Computed values

Formula, System, Theory, Remark, Result
the transition state of the gas-phase protolysis SiH2I2 + HI → SiHI3 + H2, singlet path, ωB97X-D3(BJ), -, interatomic distance of the nascent H-H bond 0.90 Å; forming H···H Mayer bond order 0.45
the transition state of the gas-phase oxidative addition Ru(dmbd)(CO)2 + H2 → RuH2(dmbd)(CO)2, "singlet path, step 2 of 2; dmbd: 2,3-dimethylbutadiene", ωB97X-D3(BJ), -, d(H–H) of the breaking bond 1.57 Å; Mayer bond order of the breaking H–H bond 0.12; Ru-H bond distance (bond that forms during the reaction) 1.60 Å
intermediate of the gas-phase oxidative addition NbCp(CO)3 + H2 → NbH2Cp(CO)3, "spin singlet, original and newly formed bonds coexisting", ωB97X-D3(BJ), -, d(H–H) of the breaking bond 0.84 Å; Mayer bond order of the breaking H–H bond 0.66; Nb-H bond distance (bond that forms during the reaction) 1.94 Å; Mayer bond order of the Nb–H bond formed in the reaction 0.26
gas-phase abstraction reaction of H atoms with SiH(CH₃)₃ to give SiH(CH₂)(CH₃)₂ and H₂, -, ωB97X-D3(BJ), -, internuclear distance R(H–H) of the bond created in the second product 0.76 Å; Mayer bond order of the new H-H bond in the second product 1.00
the gas-phase oxidative addition CoCl2 + H2 → CoH2Cl2, -, ωB97X-D3(BJ), "a species has a lower, rearranged form; a species is a high-lying doublet, not what would really form", "H···H separation in the product (cleaved bond) 2.12 Å; Mayer bond order of the broken H–H bond in the product 0.00; r_Co–H (new bond, product geometry) 1.42 Å; MBO(Co–H) for the new bond in the product 0.88; Hirshfeld charge on Co in the product 0.23 e"
vapor-phase oxidative addition (OA) step Pt(CH₃)₂(CO)₂ + H₂ → PtH₂(CH₃)₂(CO)₂, -, ωB97X-D3(BJ), -, H···H separation in the product (cleaved bond) 2.16 Å; Mayer bond order of the broken H–H bond in the product 0.03; Pt-H distance (shorter new bond in the product) 1.57 Å; Pt-H Mayer bond order (shorter new bond in the product) 0.82; Pt-H distance (longer new bond in the product) 1.63 Å; Pt-H Mayer bond order (longer new bond in the product) 0.76
vapor-phase oxidative addition (OA) step Fe(CO)₄ + H₂ → FeH₂(CO)₄, -, ωB97X-D3(BJ), -, "H···H separation in the product (cleaved bond) 2.02 Å; Mayer bond order of the broken H–H bond in the product 0.02; r_Fe–H (new bond, product geometry) 1.51 Å; MBO(Fe–H) for the new bond in the product 0.72; Hirshfeld charge on Fe in the product -0.08 e"
the gas-phase abstraction Si(OCH3)4 + H → Si(OCH2)(OCH3)3 + H2, -, ωB97X-D3(BJ), -, internuclear distance R(H–H) of the bond created in the second product 0.76 Å; Mayer bond order of the new H-H bond in the second product 1.00
gas-phase oxidative addition RhCp(CO) + H2 → RhH2Cp(CO), -, ωB97X-D3(BJ), -, "H···H separation in the product (cleaved bond) 1.87 Å; Mayer bond order of the broken H–H bond in the product 0.03; r_Rh–H (new bond, product geometry) 1.55 Å; MBO(Rh–H) for the new bond in the product 0.86; Hirshfeld charge on Rh in the product 0.25 e"
vapor-phase oxidative addition (OA) step RuH₂(PF₃)₃ + H₂ → RuH₄(PF₃)₃, -, ωB97X-D3(BJ), "a species has a lower, rearranged form", H···H separation in the product (cleaved bond) 1.90 Å; Mayer bond order of the broken H–H bond in the product 0.05; Ru-H distance (shorter new bond in the product) 1.62 Å; Ru-H Mayer bond order (shorter new bond in the product) 0.82; Ru-H distance (longer new bond in the product) 1.64 Å; Ru-H Mayer bond order (longer new bond in the product) 0.76
transition state of the gas-phase addition MoO2(acac)2 + H2 → MoH(O)(acac)2(OH), singlet path; acac: acetylacetonate, ωB97X-D3(BJ), -, H–H distance of the bond being broken 1.00 Å; Mayer bond order for the hydrogen–hydrogen bond being cleaved 0.41; forming Mo–H bond length 1.88 Å; Mayer bond order between the bond-forming Mo and H atoms 0.51; forming H–O bond length 1.28 Å; Mayer bond order between the bond-forming H and O atoms 0.35
gas-phase reaction between WO₂Cl₂ and H₂ yielding the addition product WH(O)(OH)Cl₂, -, ωB97X-D3(BJ), -, "H···H separation in the product (cleaved bond) 2.49 Å; Mayer bond order of the broken H–H bond in the product 0.00; r_W–H (new bond, product geometry) 1.70 Å; MBO(W–H) for the new bond in the product 0.93; r_H–O (new bond, product geometry) 0.96 Å; MBO(H–O) for the new bond in the product 0.94"